WC predicts that Ba2Sr2HfSnS8 [Pm] (remark: doubtful: it includes the strain energy of another functional's geometry) has a ΔH_mix relative to BaSrSnS4 (P21/m) and BaSrHfS4 (P21/m) of 0.391 meV atom⁻¹.